DFT results

HfZrO4 (P-1), Rh on Hf's site, an ordered alloy / DFT-HSE06 (remark: less sure for a partly filled d or f shell; a charge may not be stable; the host's gap may be too narrow) / transition level above valence band (-1/-2) 4.06 eV / transition level below conduction band (-1/-2) 1.39 eV / transition level above valence band (-2/-3) 4.16 eV / transition level below conduction band (-2/-3) 1.29 eV
wurtzite AlN (P63mc), Zn on Al's site next to Zr on Al's site, in its lowest form at each charge / DFT-HSE06 (remark: not checked against measurements) / transition level above valence band (+1/0) 0.41 eV / pressure coefficient of the transition level's height above the valence band (+1/0) -2 meV/GPa / pressure coefficient of the transition level's depth below the conduction band (+1/0) 46 meV/GPa
baddeleyite-type HfO2, H in an interstitial position neighboring a S dopant on an O site, O sublattice position coordinated by 3 Hf atoms, mean separation 2.08 Å, total spin magnetization 1 μB (charge state 0), 0 μB (charge state -1) / DFT-r2SCAN (remark: one charge is never the lowest (negative U); this method missed its lab check) / transition level above valence band (0/-1) 2.06 eV / transition level below conduction band (0/-1) 2.52 eV
3C-SiC (F-43m), Au dopant on a Si site, lowest-energy configuration for each charge state / DFT-HSE06 (remark: the spin is unsure; not checked against measurements) / transition level above valence band (+1/0) 0.57 eV / pressure coefficient of the transition level's height above the valence band (+1/0) 4 meV/GPa / pressure coefficient of the transition level's depth below the conduction band (+1/0) -7 meV/GPa
CdTe, Mo dopant on a Cd site, total magnetic moment 3 μB for q = +1 and 4 μB for q = 0 / DFT-r2SCAN (remark: this method missed its lab check) / transition level above valence band (+1/0) 0.81 eV / transition level below conduction band (+1/0) 0.36 eV
rutile GeO2 (P42/mnm), Fe dopant on a Ge site / DFT-HSE06 (remark: less sure for a partly filled d or f shell; the host's gap may be too narrow; this method missed its lab check) / transition level above valence band (+1/0) 0.23 eV / transition level below conduction band (+1/0) 3.55 eV / transition level above valence band (0/-1) 1.25 eV / transition level below conduction band (0/-1) 2.52 eV
Aurivillius-phase Ta2Bi2SrO9 (Cmc21), C dopant on a Ta site / DFT-HSE06 (remark: the host's gap is unsure; not checked against measurements) / transition level above valence band (+3/-1) 1.19 eV / transition level below conduction band (+3/-1) 2.56 eV
Si, In at a substitutional site neighboring Al at a substitutional site, total magnetic moment 0 μB for q = 0 and 1 μB for q = -1 / HISS (remark: this method missed its lab check) / transition level above valence band (0/-1) 0.78 eV / transition level below conduction band (0/-1) 0.64 eV
alpha-Al2O3 (R-3c), As on O's site, net spin 1 μB at charge 0 and 0 μB at charge -1 / DFT-HSE06 / transition level above valence band (0/-1) 4.64 eV / transition level below conduction band (0/-1) 3.48 eV
Zn4SeS3 (P-43m), N on S's site, an ordered alloy / HSE06 + a hydrogenic model with r2SCAN's band mass (remark: not converged with the cell's size; the host's gap may be too narrow; not checked against measurements) / transition level above valence band (0/-1) 0.15 eV / transition level below conduction band (0/-1) 2.88 eV
β-Ga2O3, Li dopant on a Ga site neighboring a Be dopant on a Ga site, lowest-energy configuration for each charge state / DD-r2SCAN (remark: not checked against measurements) / transition level above valence band (-1/-2) 2.25 eV / pressure coefficient of the transition level's height above the valence band (-1/-2) -17 meV/GPa / pressure coefficient of the transition level's depth below the conduction band (-1/-2) 62 meV/GPa
Ge, As–vacancy pair, lowest-energy configuration for each charge state / DD-r2SCAN (remark: the spin is unsure) / transition level above valence band (-1/-2) 0.41 eV / pressure coefficient of the transition level's height above the valence band (-1/-2) -1 meV/GPa / pressure coefficient of the transition level's depth below the conduction band (-1/-2) 50 meV/GPa